At the N12 level, a Zn_Ga center (site 2 of 3) in Ba₂In₃Ga₄Sn [C222, #21] (1 out of 12) shows a density of states within about 0.4 eV of the Fermi energy of 0.340 states/eV per atom.
According to HSE06, a Sc_Pt center (next to 12 Pt) in Pt₇Cu [Fm3̄m, #225] (1 out of 28) has a substitution energy E_sub of -4.31 eV.
At the PBEsol level, a Mn_Sc center in scandium aluminate perovskite (1 out of 8) (remark: doubtful: the cell isn't fully relaxed) shows a total spin moment m_s of the cell of 4 μB and a largest on-site spin moment of 3.337 μB.
According to r²SCAN, the (010) surface plane of Sc₃Cu [Immm, #71] (4.8 Å thick) has a density of states within about 0.2 eV of the Fermi energy of 2.011 states/eV per atom.